3C-aluminium nitride(110) slab, 13.9 Å film by PBEsol → electron affinity 3.0 eV; vs experiment: AlN (phase not stated): electron affinity 1.9 eV (clean surface, approximate)
4H-germanium(0001) slab (space group P6₃/mmc), 13.1 Å film, hydrogen-capped by LDA → electron affinity 4.4 eV
In5N2P3 (space group R3m), (11-20) surface, 5.8 Å film by r²SCAN → electron affinity 4.5 eV
Cd₂SSe(112̄0) slab (space group P3m1), 6.4 Å film by HSE06 → electron affinity 3.8 eV
phenacite-type trigermanium tetranitride(0001) slab, 6.2 Å film by HSE06@PBE → electron affinity 4.8 eV
Al₃NAs₂(100) slab (space group I4̄m2), 3.8 Å film by PBE → electron affinity 3.9 eV
Ga₂SeS, two-dimensional structure by r²SCAN (remark: doubtful) → electron affinity 3.8 eV
fluorite cadmium difluoride(111) slab, 9.3 Å film by rVV10 → electron affinity 5.3 eV; vs experiment: CdF2 (fluorite, Fm-3m): electron affinity 4 eV (single crystal, photoemission yield)
high-temperature barium metagermanate(001) slab, 19.3 Å film by r²SCAN → electron affinity 1.4 eV
WSSe (space group R3m), sheet, 3 layers by PBE+D3(BJ) (remark: doubtful) → electron affinity 5.1 eV
alpha-quartz silicon(IV) oxide(0001) slab (space group P3₂21), 9.1 Å film by HSE06@PBE → electron affinity 4.1 eV; vs experiment: SiO2 (phase not stated): electron affinity 0.9 eV
Sc₂Te₃ (scandium sesquitelluride) (space group R3̄m), two-dimensional structure, 3 layers by LAK → electron affinity 4.8 eV